{"formula": "Ag2ZnGeSe4", "sg": "I-4", "xc": "r2SCAN meta-GGA", "density [g/cc]": 5.60, "signed distance to the hull of all other phases (positive above) [meV atom⁻¹]": -2, "cohesive energy E_c [eV atom⁻¹]": 3.05}
{"formula": "TaOBr3", "sg": "C2/m", "xc": "r2SCAN, of the electrons alone, at long wavelengths", "birefringence Δn": 0.167, "refractive index (RI)": 2.027}